{"compound": "PdNiSn8", "space_group": "C222", "method": "MACE-MPA-0 (machine-learned potential)", "energy of formation [eV/atom]": -0.18}
{"compound": "HfSi6C4Ge3", "space_group": "R3m", "method": "PBE", "volume [Å³/atom]": 14.8}
{"compound": "CuSe", "space_group": "F-43m", "system": "lattice fixed to that of CuS", "method": "PBEsol", "density of states within about 0.2 eV of the Fermi level [states/eV per atom]": 0.621, "mean Fermi velocity [10⁵ m/s]": 6.584, "elastic constant C11 [GPa]": 152.1, "elastic constant C12 [GPa]": 166.6, "elastic constant C44 [GPa]": -5.42}
{"compound": "GeBiSb3Se7", "space_group": "P3m1", "method": "HSE03", "remark": "doubtful: the step to a band edge, which was taken from another method's bands, may not hold here", "computed band gap [eV]": 0.40}
{"compound": "Ba2LaSbO6", "space_group": "R-3", "system": "+1.5% shear strain between [1-100] and [11-20]", "method": "r²SCAN", "energy relative to the unstrained cell [meV/atom]": 0.400, "shear stress [GPa]": 0.633}
{"compound": "ordered Cd0.5Hg0.5S", "space_group": "P-4m2", "method": "Stillinger-Weber (force field)", "shear modulus (Hill average) [GPa]": 32.34, "Young's modulus (Hill average) [GPa]": 83.16, "elastic constant C11 [GPa]": 110.7, "elastic constant C12 [GPa]": 34.89, "elastic constant C13 [GPa]": 47.77, "elastic constant C33 [GPa]": 99.91}
{"compound": "SrRu2As2", "space_group": "I4/mmm", "method": "r²SCAN", "remark": "without LO-TO splitting", "top optical phonon [cm-1]": 279}
{"compound": "Ta2NbCN2", "space_group": "Imm2", "method": "PBE", "density of states within about 0.4 eV of the Fermi level [states/eV per atom]": 0.239}
{"compound": "ordered Ba0.25Ca0.75O", "space_group": "C2/m", "system": "-0.75% equibiaxial strain in (010)", "method": "HSE06@PBE", "computed smallest direct gap [eV]": 4.794}
{"compound": "HfZrTi2Nb2N6", "space_group": "P3m1", "system": "+2.4% equibiaxial strain in (0001)", "method": "MACE-MPA-0 (machine-learned potential)", "volume [Å³/atom]": 11.1}
{"compound": "Sn2Si", "space_group": "P3m1", "method": "r²SCAN", "computed band gap [eV]": 0.00}
{"compound": "MnFePd3Ni3", "space_group": "Pmm2", "system": "+2.4% strain applied along the [001] axis", "method": "PBEsol", "net moment [μB/atom]": 1.19}
{"compound": "Ge3Hf3N8", "space_group": "Cc", "method": "PBE", "density [g/cm³]": 6.864, "mean distance to the nearest neighbour [Å]": 1.909, "lattice constant a [Å]": 8.537, "lattice constant b [Å]": 15.15, "lattice constant c [Å]": 6.476, "β of the conventional cell [°]": 90.75}
{"compound": "MnPtAlSn", "space_group": "F-43m", "method": "r²SCAN", "density of states within about 0.2 eV of the Fermi level [states/eV per atom]": 0.326, "mean Fermi velocity [10⁵ m/s]": 5.592, "spin polarisation near the Fermi level [%]": 63.73, "largest spin moment on one atom [μB]": 3.981}
{"compound": "FeTi2S2Se2", "space_group": "C2/m", "method": "GFN1-xTB (tight binding)", "remark": "doubtful: it relaxed to a cell whose proportions differ from the given one's by over 8%", "volume [Å³/atom]": 16.1}
{"compound": "Co5Rh", "space_group": "Pmm2", "method": "MACE-MPA-0 (machine-learned potential)", "lowest optical phonon at the zone centre (negative if imaginary) [cm⁻¹]": 71.12}
{"compound": "Ga2Al3P4As", "space_group": "R3m", "method": "PBE", "computed band gap [eV]": 1.50}
{"compound": "Ru2Cu2Al", "space_group": "I4/mmm", "method": "WC", "density of states within about 0.2 eV of the Fermi level [states/eV per atom]": 1.073}
{"compound": "Tl3GeF7", "space_group": "P4/mbm", "system": "+0.8% biaxial strain in the (001) plane", "method": "r²SCAN", "volume [Å³/atom]": 17.2}
{"compound": "HfZr2TiO8", "space_group": "C222", "system": "[010], [100] shear strain component = +3%", "method": "PBEsol", "static permittivity": 21.6}
{"compound": "ordered CoGa0.5Al0.5", "space_group": "P4/mmm", "system": "+1% equibiaxial strain in (110)", "method": "PBE", "volume [Å³/atom]": 12.0}
{"compound": "Fe", "space_group": "Im-3m", "system": "initial structure: BCC", "method": "PBEsol", "density of states within about 0.2 eV of the Fermi level [states/eV per atom]": 0.941, "mean Fermi velocity [10⁵ m/s]": 4.121, "spin polarisation near the Fermi level [%]": 46.41, "largest spin moment on one atom [μB]": 2.141, "shear modulus (Hill average) [GPa]": 100.3, "Young's modulus (Hill average) [GPa]": 262.4, "experiment": "ordered moment = 2.18 μB (for Fe, spin moment, 3d plus 4s, neutron diffraction), shear modulus = 81.6 GPa (293 K, soft), Young's modulus = 210 GPa (welded)"}
{"compound": "SnGePCl", "system": "two-dimensional structure, in-plane ε_xx = ε_yy = +1.5%", "method": "LAK", "ionization energy [eV]": 5.75}
{"compound": "Sr2Mn2ZnBi3", "space_group": "I4mm", "method": "SevenNet-0 (machine-learned potential)", "elastic constant C44 [GPa]": 12.60}